First-principles data

Calculations on aqueous-phase scission of the tin–oxygen bond in Sn(OH)3-OSn(OH)3 (a molecular model for SnO2) by H2O2 (whose oxygen–oxygen bond stays intact) (3 additional explicit waters, etchant concentration 1 mol L⁻¹, via initial coordination of the entering ligand to the metal, not the lowest route located) with ωB97M-V/C-PCM//B3LYP-D4 (remark: this method missed its lab check; rough, as a constrained structure stands in for a saddle; the metal has fewer neighbors than in many solids, so may react far more easily than its film; the metal may hold too few waters; ωB97M-V's barriers on metals are below measured ones; forms with a further bridge, which can be much lower, were left out) yield a largest free energy barrier at 25 °C measured from the reactants or any preceding minimum of 47.6 kJ mol⁻¹.